Calculated properties

* amorphous SiO₂ with 4.1 OH/nm², reaction O-H* + RuO4 → O-RuO3(OH)* at a full inhibitor layer of trimethoxy(phenyl)silane (bound by SiPh(OMe)3 + H* → SiC8H11O2* + CH4O; 2.1 per nm²), 1.45 nm² of surface per supercell: r2SCAN+rVV10 (remark: one patch of a glass that a learned potential made; the slab has a lower form) shortest reacting H–O bond distance in the transition-state structure, of 4 1.09 Å, longest reacting H–O distance at the TS (of 4) 1.37 Å, Ru–O distance of the forming or breaking bond in the activated complex 2.19 Å